Computed values

We ran ωB97M-V//ωB97X-D3(BJ) on gaseous AlCl2(AsH3) (name: (arsine)dichloroaluminium) and found that its Al 3s contribution to the orbital occupied by the extra electron in the fragmented anion is 53 %, its Cl 3p contribution to the orbital occupied by the extra electron in the fragmented anion is 23 %, its Al 3p contribution to the orbital occupied by the extra electron in the fragmented anion is 19 %, its excess-electron MO character beyond the occupied free-atom AO shells in the dissociated anion is 5 % and its excess-electron orbital RMS radius, dissociated anion is 2.1 Å. When gaseous AlBr3(OMe2) (name: tribromo(dimethyl ether)aluminium) is calculated with ωB97M-V//ωB97X-D3(BJ), the Al 3s contribution to the orbital occupied by the extra electron in the fragmented anion is 36 %, the Br 4p contribution to the orbital occupied by the extra electron in the fragmented anion is 29 %, the Al 3p contribution to the orbital occupied by the extra electron in the fragmented anion is 25 %, the excess-electron MO character beyond the occupied free-atom AO shells in the dissociated anion is 9 % and the excess-electron orbital RMS radius, dissociated anion is 2.2 Å.